DFT results

Crystal	Symmetry	Case	Functional	Remark	Result
Ti7TaC4	R3m	neutral titanium vacancy (site 3 of 3), 24-atom cell, from the pure elements	MACE-MPA-0 (machine-learned potential)	-	formation energy 4.14 eV
Au6Cu	P4/mmm	-	r²SCAN+D3(BJ)	-	density of states within about 0.4 eV of the Fermi level 0.251 states/eV per atom
Pd5Te	C2/m	-	HSEsol	-	density of states within about 0.4 eV of the Fermi level 0.393 states/eV per atom
ScAlGe	Cmcm	-	r²SCAN+rVV10	doubtful: it includes the strain energy of another functional's geometry	formation energy -0.66 eV/atom
double perovskite Sr2AlTaO6	Fm-3m	Se substituting for Ta, 1 in 4	r2SCAN	-	net spin moment of the cell 1 μB; largest spin moment on one atom 0.183 μB
Sc3Ru2Ir	P4/mmm	(110) slab, 6.7 Å film	r2SCAN	-	work function 4.26 eV
Ti4CrCN4	R3m	Pb substituting for Ti (site 2 of 4), 1 in 16	r2SCAN	-	density of states within about 0.4 eV of the Fermi level 0.348 states/eV per atom; spin polarisation near the Fermi level -4.54 %; net spin moment of the cell 10.01 μB; largest spin moment on one atom 2.442 μB
LaNi2Zn5	Immm	-	PBEsol	-	bulk modulus 90 GPa
FeCo4Ge	-	(100) surface slab, about 15 Å thick (on the ordered crystal's own axes), with Pt for the outermost Co	HISS	-	calculated band gap 0.00 eV
Ag2Al7	P-31m	(11-20) surface, 7.6 Å film	MGGAC	-	work function 4.26 eV
CuCrO2	Cmcm	neutral copper vacancy, 32-atom cell, from the pure elements	PBEsol	-	formation energy 0.69 eV
Ca2MnSnSe4	P2/m	neutral antisite tin on the selenium sublattice (next to 3 Ca, 1 Mn and 2 Sn), 32-atom cell	r2SCAN	doubtful: the run may have ended in a false, metastable or unconverged electronic or spin state	calculated widest gap near the Fermi level 0.547 eV; calculated gap between filled and empty levels 0.165 eV